| Crystal | Case | Functional | Remark | Result |
|---|---|---|---|---|
| amorphous Sb17Te47Se36 | - | r2SCAN+rVV10 | a learned potential made the glass; its conductivities tend to be high | Cahill-Pohl lower limit to the thermal conductivity at room temperature 0.23 W m⁻¹ K⁻¹; Cahill-Pohl lower limit to the thermal conductivity at high T 0.24 W m⁻¹ K⁻¹; v$_{L}$ 2.15 km/s; shear sound velocity 1.12 km/s |
| a-O-La-Al (20 at.% La and 20 at.% Al, balance O) | antisite Al on the La site, ⟨…⟩ over sites | HSE06 hybrid DFT | this method missed its lab check; a learned potential made the glass; only 3 of 6 sites gave a value | vertical (Franck–Condon) -1 → 0 transition level above the VBM 2.80 eV; vertical CTL (-1 → 0) depth from the CBM 2.47 eV |